## O vacancy decorated with 2 H atoms near the amorphous Al<sub>2</sub>O<sub>3</sub>/amorphous InGaZn<sub>4</sub>O<sub>7</sub> interface, 0.4 Å from interface 2 on the amorphous Al<sub>2</sub>O<sub>3</sub> side
HSE06 results
remark: one site in one model; a nearby site is lower; a lower state of another sort isn't counted; includes a wider rearrangement of the stack; an unsure charge correction; a lower structure may be missing; the passivant doesn't stay bonded at the defect; not checked against measurements
passivation reaction energy at the midgap Fermi level of amorphous InGaZn<sub>4</sub>O<sub>7</sub>, chemical potential set by H<sub>2</sub> molecules (negative if exothermic): -2.91 eV

## titanium on the indium site with added hydrogen near the interface of a-HfO<sub>2</sub> on a-In<sub>2</sub>O<sub>3</sub>, 3.0 Å from interface 1 on the amorphous In<sub>2</sub>O<sub>3</sub> side
HSE06 results
remark: one site in one model; not checked against measurements
passivation reaction energy at the midgap Fermi level of amorphous In<sub>2</sub>O<sub>3</sub>, chemical potential set by H<sub>2</sub> molecules (negative if exothermic): -2.16 eV

## O vacancy with added H near the amorphous Al<sub>2</sub>O<sub>3</sub>/amorphous In<sub>3</sub>GaZn<sub>2</sub>O<sub>8</sub> interface, 1.3 Å from interface 1 on the amorphous Al<sub>2</sub>O<sub>3</sub> side
HISS results
remark: one site in one model; a nearby site is lower; a lower state of another sort isn't counted; a lower structure may be missing; the passivant doesn't stay bonded at the defect; includes a wider rearrangement of the stack; its depth differs with its charge; not checked against measurements
passivation reaction energy at the midgap Fermi level of amorphous In<sub>3</sub>GaZn<sub>2</sub>O<sub>8</sub>, chemical potential set by H<sub>2</sub> molecules (negative if exothermic): -3.01 eV

## a Ga vacancy with added 2 H near the interface of amorphous Al2O3 on amorphous InGa3Zn2O8, 2.2 Å into the amorphous InGa3Zn2O8 from interface 1
HSE06 results
remark: one site in one model; includes a wider rearrangement of the stack; not checked against measurements
passivation reaction energy at the midgap Fermi level of amorphous InGa<sub>3</sub>Zn<sub>2</sub>O<sub>8</sub>, chemical potential set by H<sub>2</sub> molecules (negative if exothermic): -4.14 eV

## Si vacancy with added 3 H near the interface of HfO2/SiO2 on Si0.75Ge0.25(001) strained to Si, 3.1 Å beneath interface 1 in Si<sub>0.75</sub>Ge<sub>0.25</sub>, upper (001) Si<sub>0.75</sub>Ge<sub>0.25</sub>–SiO<sub>2</sub> interface
HSE06 results
remark: one site in one model; the defect moves or rebonds away from this site; an unsure charge correction; not checked against measurements
passivation energy ΔE<sub>pass</sub> w.r.t. molecular H<sub>2</sub> at E<sub>F</sub> − E<sub>VBM</sub> = E<sub>g</sub>/2 in Si<sub>0.75</sub>Ge<sub>0.25</sub> (< 0 if exothermic): 1.52 eV

## Si vacancy with added H near the interface of SiO2 on the polar faces of 4H-SiC, 4H-SiC(0001) Si-face/SiO<sub>2</sub>, interface no. 1, 3.2 Å on the semiconductor side
HISS results
remark: one site in one model; the defect moves or rebonds away from this site; not checked against measurements
ΔE<sub>rxn</sub> of passivation by atom exchange with molecular H<sub>2</sub> (< 0 if exothermic, mid-gap Fermi level in 4H-SiC): -1.73 eV

## Ga dangling bond (backed by three N) with added H near the interface of Al2O3 on Al0.25Ga0.75N(0001), Al<sub>2</sub>O<sub>3</sub>/Al<sub>0.25</sub>Ga<sub>0.75</sub>N interface 1, gallium-polar (0001) orientation of the Al<sub>0.25</sub>Ga<sub>0.75</sub>N, 0.8 Å into the Al<sub>0.25</sub>Ga<sub>0.75</sub>N
HISS results
remark: one site in one model; a lower structure may be missing; not checked against measurements
passivation energy ΔE<sub>pass</sub> w.r.t. molecular H<sub>2</sub> at E<sub>F</sub> − E<sub>VBM</sub> = E<sub>g</sub>/2 in Al<sub>0.25</sub>Ga<sub>0.75</sub>N (< 0 if exothermic): 0.09 eV

## Ge dangling bond (backed by two Si and one Ge) with added H near the interface of SiO2 on relaxed Si0.25Ge0.75(001), d<sub>int</sub> = 0.9 Å (in Si<sub>0.25</sub>Ge<sub>0.75</sub>, from interface #1)
r²SCAN results
remark: one site in one model; a lower structure may be missing; the same calculation in HSE06 missed its lab check
passivation energy ΔE<sub>pass</sub> w.r.t. molecular H<sub>2</sub> at E<sub>F</sub> − E<sub>VBM</sub> = E<sub>g</sub>/2 in Si<sub>0.25</sub>Ge<sub>0.75</sub> (< 0 if exothermic): -0.73 eV

## W_In-H complex near the amorphous Al<sub>2</sub>O<sub>3</sub>/bixbyite In<sub>2</sub>O<sub>3</sub>(001) interface, in bixbyite In<sub>2</sub>O<sub>3</sub>, 3.7 Å from interface 1
r²SCAN results
remark: one site in one model; the passivant doesn't stay bonded at the defect; not checked against measurements
ΔE<sub>rxn</sub> of passivation at E<sub>F</sub> = (E<sub>c</sub> + E<sub>v</sub>)/2 of bixbyite In<sub>2</sub>O<sub>3</sub> (reference: H<sub>2</sub> molecules, negative = exothermic): -0.35 eV

## O vacancy with added H near the amorphous HfO<sub>2</sub>/amorphous InGa<sub>3</sub>Zn<sub>2</sub>O<sub>8</sub> interface, 0.2 Å from interface 1 on the amorphous HfO<sub>2</sub> side
HISS results
remark: one site in one model; includes a wider rearrangement of the stack; a lower structure may be missing; the passivant doesn't stay bonded at the defect; its depth differs with its charge; not checked against measurements
passivation reaction energy at the midgap Fermi level of amorphous InGa<sub>3</sub>Zn<sub>2</sub>O<sub>8</sub>, chemical potential set by H<sub>2</sub> molecules (negative if exothermic): -2.30 eV

## N in place of O with additional H near the interface of amorphous SiO<sub>2</sub> atop amorphous InGaZnO<sub>4</sub> in model 2, 1.8 Å from interface 1 on the amorphous SiO<sub>2</sub> side
HSE06 results
remark: one site in one model; not checked against measurements
passivation reaction energy at the midgap Fermi level of amorphous InGaZnO<sub>4</sub>, chemical potential set by H<sub>2</sub> molecules (negative if exothermic): -2.63 eV

## Si dangling bond (backed by two O and one Si) with added H near the interface of SiO2 on Si(001) (model 2), 0.9 Å from interface 1 on the amorphous SiO<sub>2</sub> side
HSE06 results
remark: one site in one model; the defect moves or rebonds away from this site; a lower structure may be missing; this method missed its lab check
ΔE<sub>pass</sub> (molecular H<sub>2</sub> reference, E<sub>F</sub> at Si midgap, negative if exothermic): -0.28 eV

## O vacancy with added H near the amorphous Al<sub>2</sub>O<sub>3</sub>/amorphous InGaZnO<sub>4</sub> interface, 2.0 Å from interface 1 on the amorphous Al<sub>2</sub>O<sub>3</sub> side
HSE06 results
remark: one site in one model; a lower structure may be missing; the passivant doesn't stay bonded at the defect; includes a wider rearrangement of the stack; its depth differs with its charge; not checked against measurements
passivation reaction energy at the midgap Fermi level of amorphous InGaZnO<sub>4</sub>, chemical potential set by H<sub>2</sub> molecules (negative if exothermic): -3.15 eV

## As dangling bond (backed by one Al, one Ga and one In) with added H near the interface of Al2O3 on As-terminated In0.5Ga0.5As(001), In<sub>0.5</sub>Ga<sub>0.5</sub>As side of interface 2 with Al<sub>2</sub>O<sub>3</sub> (lower In<sub>0.5</sub>Ga<sub>0.5</sub>As(001) face, As-terminated), distance 0.8 Å
r²SCAN results
remark: one site in one model; the defect moves or rebonds away from this site; a lower structure may be missing; not checked against measurements
passivation energy ΔE<sub>pass</sub> w.r.t. molecular H<sub>2</sub> at E<sub>F</sub> − E<sub>VBM</sub> = E<sub>g</sub>/2 in In<sub>0.5</sub>Ga<sub>0.5</sub>As (< 0 if exothermic): -0.17 eV

## O vacancy decorated with 2 H atoms near the amorphous HfO<sub>2</sub>/amorphous In<sub>3</sub>GaZn<sub>2</sub>O<sub>8</sub> interface, 0.1 Å from interface 1 on the amorphous HfO<sub>2</sub> side
HISS results
remark: one site in one model; a lower structure may be missing; the passivant doesn't stay bonded at the defect; a nearby site is lower; a lower state of another sort isn't counted; not checked against measurements
passivation reaction energy at the midgap Fermi level of amorphous In<sub>3</sub>GaZn<sub>2</sub>O<sub>8</sub>, chemical potential set by H<sub>2</sub> molecules (negative if exothermic): -3.06 eV

## an N dangling bond (backed by three Ga) with added H near the interface of Al2O3 on GaN(0001), 1.2 Å into the GaN from interface 2, the N face, (000-1), of GaN against Al2O3
r²SCAN results
remark: one site in one model; a lower structure may be missing; not checked against measurements
passivation energy ΔE<sub>pass</sub> w.r.t. molecular H<sub>2</sub> at E<sub>F</sub> − E<sub>VBM</sub> = E<sub>g</sub>/2 in GaN (< 0 if exothermic): -1.99 eV

## O vacancy with added H near the amorphous HfO<sub>2</sub>/amorphous InGaZnO<sub>4</sub> interface, 1.9 Å from interface 1 on the amorphous HfO<sub>2</sub> side
r²SCAN results
remark: one site in one model; includes a wider rearrangement of the stack; a lower structure may be missing; the passivant doesn't stay bonded at the defect; not checked against measurements
passivation reaction energy at the midgap Fermi level of amorphous InGaZnO<sub>4</sub>, chemical potential set by H<sub>2</sub> molecules (negative if exothermic): -2.50 eV

## O dangling bond (backed by three Hf) with added H near the interface of amorphous HfO2 on monolayer MoS2, 2.0 Å from interface 1 on the amorphous HfO<sub>2</sub> side
HISS results
remark: one site in one model; a lower structure may be missing; not checked against measurements
passivation reaction energy (negative if exothermic) exchanging atoms with H2 molecules (Fermi level at mid-gap of monolayer MoS2): -1.80 eV

## Si dangling bond (backed by three N) with added H near the interface of SiO2 on Si3N4 (model 2), 5.4 Å from interface 1 on the amorphous Si<sub>3</sub>N<sub>4</sub> side
HISS results
remark: one site in one model; the defect moves or rebonds away from this site; a lower structure may be missing; not checked against measurements
passivation reaction energy at the midgap Fermi level of amorphous Si<sub>3</sub>N<sub>4</sub>, chemical potential set by H<sub>2</sub> molecules (negative if exothermic): -0.69 eV

## N on Si's site with added H near the interface of pseudomorphic Si0.75Ge0.25 on Si(001), 3.7 Å into the Si from interface 1
HSE06 results
remark: one site in one model; not checked against measurements
passivation energy ΔE<sub>pass</sub> w.r.t. molecular H<sub>2</sub> at E<sub>F</sub> − E<sub>VBM</sub> = E<sub>g</sub>/2 in Si<sub>0.75</sub>Ge<sub>0.25</sub> (< 0 if exothermic): -0.67 eV

## magnesium on the zinc site with added hydrogen near the interface of a-HfO<sub>2</sub> on a-InGaZn<sub>4</sub>O<sub>7</sub>, 2.3 Å from interface 1 on the amorphous InGaZn<sub>4</sub>O<sub>7</sub> side
r²SCAN results
remark: one site in one model; not checked against measurements
passivation reaction energy at the midgap Fermi level of amorphous InGaZn<sub>4</sub>O<sub>7</sub>, chemical potential set by H<sub>2</sub> molecules (negative if exothermic): -1.61 eV